According to r2SCAN-D4/SMD//B3LYP-D4, Si–Ge bond cleavage in Si(GeH3)2(OH)-GeH3 (SiGe cluster model) by OH⁻ and N(CH3)4⁺ in aqueous solution (with 3 extra water molecules treated explicitly, 1 mol L⁻¹ preassembled etchant, via an associative pathway) (remark: this method missed its lab check; the change with temperature is unreliable; ωB97M-V's barriers for Ge and SiGe are far above those from measured etch rates) has a lg(k/s⁻¹) per bond from Eyring theory at 80 °C and c(preassociated etchant) = 1 mol/L of 4.3.
At the r2SCAN-D4/SMD//B3LYP-D4 level, the aqueous oxidation of the Si-Si bond of Si(OH)3-SiH2PH2 (a cluster model of phosphorus-doped silicon) by H2O2 (with 3 extra water molecules treated explicitly, 1 mol L⁻¹ etchant, oxidation via a multistep mechanism) (remark: this method missed its lab check; the change with temperature is unreliable) shows a log10 k (Eyring, per bond, k in s⁻¹, 80 °C, 1 M etchant) of 1.9.
According to r2SCAN-D4/SMD//B3LYP-D4, B-O bond cleavage in the borosilicate glass cluster model BF2-OSi(OH)3 by two HF molecules in aqueous solution (with 3 extra water molecules treated explicitly, 1 mol L⁻¹ preassembled etchant, via an associative pathway) (remark: this method missed its lab check; the change with temperature is unreliable; rough, as its top isn't a saddle) has a lg(k/s⁻¹) per bond from Eyring theory at 80 °C and c(preassociated etchant) = 1 mol/L of 0.9.
According to r2SCAN-D4/SMD//B3LYP-D4, Si–O bond cleavage in Si(OH)2F-OSi(OH)3 (a cluster model of SiO2) by H2F3⁻ in aqueous solution (extra explicit waters: 3, etchant: 1 M, mechanism: associative) (remark: this method missed its lab check) has a log10 k (Eyring, per bond, k in s⁻¹, 25 °C, 1 M etchant) of 7.0.
According to ωB97M-V/C-PCM//B3LYP-D4, the aqueous cleavage of the Si-N bond of Si(CH3)(NH2)2-NHSiH3 (a cluster model of SiCN) by HF with H3PO4 (3 further explicit waters, etchant at 1 mol/L, its parts already together, associative path) (remark: this method missed its lab check; the change with temperature is unreliable; probably overstates the barrier, as another protonated group would leave first; another of the molecules may react from a side branch more easily; ωB97M-V's Si-N barriers are far below those from measured etch rates) has a lg(k/s⁻¹) per bond from Eyring theory at 80 °C and c(preassociated etchant) = 1 mol/L of 5.3 and a lg(k/s⁻¹) per bond from Eyring theory at 160 °C and c(preassociated etchant) = 1 mol/L of 6.7.
At the ωB97M-V/C-PCM//B3LYP-D4 level, Si-Si bond cleavage in SiH(SiH3)2-SiH3 (a cluster model of silicon) by HF in aqueous solution (6 extra explicit H2O, [etchant] = 1 M, direct route, no adduct) (remark: this method missed its lab check; the change with temperature is unreliable) shows a log10 k (Eyring, per bond, k in s⁻¹, 80 °C, 1 M etchant) of -7.5.
According to ωB97M-V/C-PCM//B3LYP-D4, the aqueous cleavage of the Hf-O bond of Hf(OH)3-OZr(OH)3 (a cluster model of doped or mixed HfO2) by F⁻ (pathway with the entering group first bound to the metal, at 1 M etchant with 3 more explicit waters) (remark: this method missed its lab check; the change with temperature is unreliable; the metal has fewer neighbors than in many solids, so may react far more easily than its film; the metal may hold too few waters; ωB97M-V's barriers on metals are below measured ones; forms with a further bridge, which can be much lower, were left out) has a log10 k (Eyring, per bond, k in s⁻¹, 80 °C, 1 M etchant) of 3.4.
According to PBE0-D3(BJ)/SMD//B3LYP-D4, the aqueous oxidation of the Ge-Si bond of Ge(OH)3-SiH3 (a cluster model of SiGe) by H2O2 with HCl (3 further explicit waters, etchant at 1 mol/L, its parts already together, multistep oxidation) (remark: this method missed its lab check; the change with temperature is unreliable; ωB97M-V's barriers for Ge and SiGe are far above those from measured etch rates) has a lg(k/s⁻¹) per bond from Eyring theory at 80 °C and c(preassociated etchant) = 1 mol/L of 1.8.
At the LC-ωPBE-D3(BJ)/SMD//B3LYP-D4 level, the aqueous cleavage of the Sn-O bond of Sn(OH)3-OGa(OH)2(H2O) (a cluster model of an oxide of In, Ga, Zn or Sn, such as IGZO or ITO) by acid hydrolysis with H3O⁺ (3 more waters included explicitly, 1 mol dm⁻³ etchant, proceeds by hydrolysis) (remark: this method missed its lab check; the change with temperature is unreliable; the metal has fewer neighbors than in many solids, so may react far more easily than its film; the metal may hold too few waters; ωB97M-V's barriers on metals are below measured ones; forms with a further bridge, which can be much lower, were left out) shows a log10 k (Eyring, per bond, k in s⁻¹, 80 °C, 1 M etchant) of 5.1 and a log10 k (Eyring, per bond, k in s⁻¹, 160 °C, 1 M etchant) of 6.4.
At the r2SCAN-D4/SMD//B3LYP-D4 level, the aqueous oxidation of the Ge-Si bond of GeH2-Si on an edge of a ten-atom cage cut from silicon and capped with H, as on a (100) face, with Si elsewhere (a cluster model of SiGe) by H2O2 (3 further explicit waters, etchant at 1 mol/L, multistep oxidation) (remark: this method missed its lab check; the change with temperature is unreliable; ωB97M-V's barriers for Ge and SiGe are far above those from measured etch rates) shows a log10 k (Eyring, per bond, k in s⁻¹, 80 °C, 1 M etchant) of -2.2.
According to r2SCAN-D4/SMD//B3LYP-D4, the aqueous cleavage of the Si-Ge bond of SiH2-Ge on an edge of a ten-atom cage cut from silicon and capped with H, as on a (100) face, with Si elsewhere (a cluster model of SiGe) by water (3 further explicit waters, in pure water, direct path with no adduct) (remark: this method missed its lab check; the change with temperature is unreliable; ωB97M-V's barriers for Ge and SiGe are far above those from measured etch rates) has a log10 of the Eyring rate constant per bond (s⁻¹) in pure water at 80 °C of -1.9 and a log10 of the Eyring rate constant per bond (s⁻¹) in pure water at 160 °C of -0.7.
According to LC-ωPBE-D3(BJ)/SMD//B3LYP-D4, the aqueous oxidation of the Si-Ge bond of SiF3-Ge(GeH3)3 (a cluster model of SiGe) by HO2⁻ (3 further explicit waters, etchant at 1 mol/L, multistep oxidation) (remark: this method missed its lab check; the change with temperature is unreliable; another path, with a much lower barrier, may be taken instead; ωB97M-V's barriers for Ge and SiGe are far above those from measured etch rates) has a log10 k (Eyring, per bond, k in s⁻¹, 80 °C, 1 M etchant) of 4.7.
At the LC-ωPBE-D3(BJ)/SMD//B3LYP-D4 level, H3PO4 attack on a SiF3-N(CH3)SiH3 cluster representing SiCN with Si–N bond rupture in aqueous medium (extra explicit waters: 3, etchant: 1 M, mechanism: associative) (remark: this method missed its lab check; the change with temperature is unreliable; rough, as its top isn't a saddle; ωB97M-V's Si-N barriers are far below those from measured etch rates) shows a log10 k (Eyring, per bond, k in s⁻¹, 80 °C, 1 M etchant) of 5.5 and a log10 k (Eyring, per bond, k in s⁻¹, 160 °C, 1 M etchant) of 5.0.
According to r2SCAN-D4/SMD//B3LYP-D4, the aqueous-phase hydrolysis of the Si-Ge linkage by water in the Si(GeH3)(OH)2-GeH3 cluster representing SiGe (model with 3 extra explicit waters, reacting associatively in pure water) (remark: this method missed its lab check; the change with temperature is unreliable; ωB97M-V's barriers for Ge and SiGe are far above those from measured etch rates) has a log10 of the Eyring rate constant per bond (s⁻¹) in pure water at 80 °C of 2.5 and a log10 of the Eyring rate constant per bond (s⁻¹) in pure water at 160 °C of 2.9.
According to r2SCAN-D4/SMD//B3LYP-D4, the aqueous cleavage of the Si-Si bond of SiH(OH)-Si on an edge of a ten-atom silicon cage capped with H, as on a (100) face (a cluster model of silicon), by water (helped by NH3) (3 extra explicit H2O, [etchant] = 1 M, direct route, no adduct) (remark: this method missed its lab check; the change with temperature is unreliable) has a log10 k (Eyring, per bond, k in s⁻¹, 80 °C, 1 M etchant) of 5.9.
According to LC-ωPBE-D3(BJ)/SMD//B3LYP-D4, the aqueous oxidation of the Ge-H bond of Ge(GeH3)(SiH3)2-H (a cluster model of SiGe) by H2O2 (3 further explicit waters, etchant at 1 mol/L, one-step oxidation) (remark: this method missed its lab check; the change with temperature is unreliable; B3LYP-D4 and ωB97M-V disagree, so the saddle may be misplaced; ωB97M-V's barriers for Ge and SiGe are far above those from measured etch rates) has a log10 k (Eyring, per bond, k in s⁻¹, 80 °C, 1 M etchant) of -15.5.
According to PBE0-D3(BJ)/SMD//B3LYP-D4, the Ge-Ge bond oxidation of GeH(OH)2-GeH3 (germanium cluster model) by H2O2 with HF in aqueous solution (3 extra waters included explicitly, relative to the preassociated etchant at 1 M, multistep oxidation path) (remark: this method missed its lab check; the change with temperature is unreliable; ωB97M-V's barriers for Ge and SiGe are far above those from measured etch rates) has a lg(k/s⁻¹) per bond from Eyring theory at 80 °C and c(preassociated etchant) = 1 mol/L of -4.8.
At the LC-ωPBE-D3(BJ)/SMD//B3LYP-D4 level, the Si-H cleavage step SiH3-H + HF + H3O⁺ in water (3 more waters included explicitly, 1 mol dm⁻³ etchant with its components already associated, proceeds directly with no adduct) (remark: this method missed its lab check; the change with temperature is unreliable) shows a lg(k/s⁻¹) per bond from Eyring theory at 80 °C and c(preassociated etchant) = 1 mol/L of -2.9.
According to ωB97M-V/C-PCM//B3LYP-D4, the aqueous cleavage of the Hf-N bond of HfF3-NH2 (a cluster model of the oxidised surface of a nitride of Hf) by acid hydrolysis with H3O⁺ (3 further explicit waters, etchant at 1 mol/L, hydrolysis) (remark: this method missed its lab check; the change with temperature is unreliable; the metal has fewer neighbors than in many solids, so may react far more easily than its film; the metal may hold too few waters; ωB97M-V's barriers on metals are below measured ones) has a log10 k (Eyring, per bond, k in s⁻¹, 80 °C, 1 M etchant) of 7.3 and a log10 k (Eyring, per bond, k in s⁻¹, 160 °C, 1 M etchant) of 8.4.
According to PBE0-D3(BJ)/SMD//B3LYP-D4, the aqueous cleavage of the Si-Si bond of Si(SiH3)(OH)2-SiH3 (a cluster model of silicon) by F⁻ (no further explicit waters, etchant at 1 mol/L, associative path) (remark: this method missed its lab check; the change with temperature is unreliable; with so few waters the barrier may be far off) has a log10 k (Eyring, per bond, k in s⁻¹, 80 °C, 1 M etchant) of 9.0.
At the PBE0-D3(BJ)/SMD//B3LYP-D4 level, the aqueous cleavage of the Si-O bond of Si(OH)3-OH by HF2⁻ (2 further explicit waters, etchant at 1 mol/L, associative path) (remark: this method missed its lab check; the change with temperature is unreliable) shows a log10 k (Eyring, per bond, k in s⁻¹, 80 °C, 1 M etchant) of 4.5.
At the LC-ωPBE-D3(BJ)/SMD//B3LYP-D4 level, aqueous-phase scission of the germanium–oxygen bond in Ge(OGeH3)2(OH)-OGeH3 (a molecular model for GeO2) by the F⁻ ion (extra explicit waters: 3, etchant: 1 M, mechanism: associative) (remark: this method missed its lab check; the change with temperature is unreliable) shows a log10 k (Eyring, per bond, k in s⁻¹, 80 °C, 1 M etchant) of -1.2.
According to LC-ωPBE-D3(BJ)/SMD//B3LYP-D4, the aqueous oxidation of the Si-Si bond of Si(SiH3)2F-SiH3 (a cluster model of silicon) by H2O2 with HF (3 further explicit waters, etchant at 1 mol/L, its parts already together, multistep oxidation) (remark: this method missed its lab check; the change with temperature is unreliable) has a lg(k/s⁻¹) per bond from Eyring theory at 80 °C and c(preassociated etchant) = 1 mol/L of -4.4.
At the LC-ωPBE-D3(BJ)/SMD//B3LYP-D4 level, the Ge-Ge bond scission of the Ge model cluster GeH(GeH3)2-GeH3 by F⁻ in the presence of NH4⁺ in water (3 more waters included explicitly, 1 mol dm⁻³ etchant with its components already associated, proceeds directly with no adduct) (remark: this method missed its lab check; the change with temperature is unreliable; ωB97M-V's barriers for Ge and SiGe are far above those from measured etch rates) shows a lg(k/s⁻¹) per bond from Eyring theory at 80 °C and c(preassociated etchant) = 1 mol/L of -13.8.